Calculated properties

* HfAl₃ (space group I4/mmm), free-standing (112) slab, 1.17 nm thick,, D0_22 structure, 5 atomic layers thick: DFT-r2SCAN relaxed interlayer spacing (layers 1 and 2 from the top) 2.328 Å, relaxed interlayer spacing (layers 2 and 3 from the top) 2.353 Å, relaxed interlayer spacing (layers 3 and 4 from the top) 2.353 Å
* Ni (space group Fm-3m), free-standing 0.8 nm thick (111) film, 4 atomic layers: DFT-PBEsol relaxed interlayer spacing (layers 1 and 2 from the top) 1.973 Å, relaxed interlayer spacing (layers 2 and 3 from the top) 1.994 Å, relaxed interlayer spacing (layers 3 and 4 from the top) 1.973 Å